First-principles data

With DFT (r2SCAN), we obtain for monoclinic YOF (space group P21/c, monoclinic) (at T = 300 K) a frequency at 50% cumulative lattice thermal conductivity of 90 1/cm and a frequency at 90% cumulative lattice thermal conductivity of 338 1/cm. Calculations on monoclinic CrYOTe2 (space group C2/m, monoclinic) (at T = 600 K) with DFT (r2SCAN) yield a frequency at 50% cumulative lattice thermal conductivity of 55 1/cm and a frequency at 90% cumulative lattice thermal conductivity of 105 1/cm. Calculations on La2CuAlS5 (space group Cmc21) (at 600 K) with DFT (r2SCAN) yield a frequency at 50% cumulative lattice thermal conductivity of 50 1/cm and a frequency at 90% cumulative lattice thermal conductivity of 169 1/cm. With DFT (r2SCAN), we obtain for marcasite-type OsP2 (at T = 300 K) a frequency at 50% cumulative lattice thermal conductivity of 86 1/cm and a frequency at 90% cumulative lattice thermal conductivity of 180 1/cm. Calculations on cubic Au3Ho3Sb4 (space group I-43d, cubic) (at T = 300 K) with DFT (r2SCAN) yield a frequency at 50% cumulative lattice thermal conductivity of 25 1/cm and a frequency at 90% cumulative lattice thermal conductivity of 69 1/cm. With DFT (r2SCAN), we obtain for trigonal RhBaSbO6 (space group P312, trigonal) (at T = 300 K) a frequency at 50% cumulative lattice thermal conductivity of 59 1/cm and a frequency at 90% cumulative lattice thermal conductivity of 173 1/cm. Calculations on chalcopyrite Ga0.5Al0.5P (at T = 300 K) with DFT (r2SCAN) yield a frequency at 50% cumulative lattice thermal conductivity of 50 1/cm and a frequency at 90% cumulative lattice thermal conductivity of 134 1/cm. Calculations on YOS (space group Cmce) (at 300 K) with DFT (r2SCAN) yield a frequency at 50% cumulative lattice thermal conductivity of 96 1/cm and a frequency at 90% cumulative lattice thermal conductivity of 356 1/cm. Calculations on Cu2ZnSiSe2S2 (space group C2) (at 300 K) with DFT (r2SCAN) yield a frequency at 50% cumulative lattice thermal conductivity of 33 1/cm and a frequency at 90% cumulative lattice thermal conductivity of 62 1/cm. Calculations on rhombohedral HfCaO3 (space group R-3, rhombohedral) (at T = 300 K) with DFT (r2SCAN) yield a frequency at 50% cumulative lattice thermal conductivity of 56 1/cm and a frequency at 90% cumulative lattice thermal conductivity of 185 1/cm. With r2SCAN+U, we obtain for MgNi4O8 (space group R-3m) (at 600 K) a frequency at 50% cumulative lattice thermal conductivity of 122 1/cm and a frequency at 90% cumulative lattice thermal conductivity of 282 1/cm. With r2SCAN+rVV10, we obtain for orthorhombic MgCaBaAsP (space group Cmc21, orthorhombic) (at T = 600 K) a frequency at 50% cumulative lattice thermal conductivity of 46 1/cm and a frequency at 90% cumulative lattice thermal conductivity of 160 1/cm. Calculations on A15 Nb3Pt (space group Pm-3n) (at 300 K) with DFT (r2SCAN) yield a frequency at 50% cumulative lattice thermal conductivity of 90 1/cm and a frequency at 90% cumulative lattice thermal conductivity of 221 1/cm. Calculations on monoclinic NaYPO4F (space group C2/m, monoclinic) (at T = 300 K) with DFT (r2SCAN) yield a frequency at 50% cumulative lattice thermal conductivity of 68 1/cm and a frequency at 90% cumulative lattice thermal conductivity of 290 1/cm. With DFT (r2SCAN), we obtain for chalcopyrite AlAgS2 (at T = 300 K) a frequency at 50% cumulative lattice thermal conductivity of 35 1/cm and a frequency at 90% cumulative lattice thermal conductivity of 316 1/cm. Calculations on orthorhombic Cu3BaO4 (space group Cmmm, orthorhombic) (at T = 600 K) with DFT (r2SCAN) yield a frequency at 50% cumulative lattice thermal conductivity of 74 1/cm and a frequency at 90% cumulative lattice thermal conductivity of 259 1/cm.